Calculated properties

Q: What does optB86b-vdW give for a 2D sheet of In3 S1 Se2 (remark: doubtful)?
A: The IP is 6.25 eV.

Q: What does HSE06@PBE give for a 2D sheet of Bi1 S3 Sb1?
A: The IP is 6.21 eV.

Task: estimate the PBEsol+D3(BJ) result for a 2D sheet of gallium monosulfide.
Answer: IP 6.25 eV

Q: What does PBE give for a sheet of GeSnI4 (-1.5% biaxial strain in its plane)?
A: The IP is 5.73 eV.